DFT results

Task: estimate the r²SCAN+D4 result for CuCdSeI (P-3m1).
Answer: enthalpy of formation -0.38 eV/atom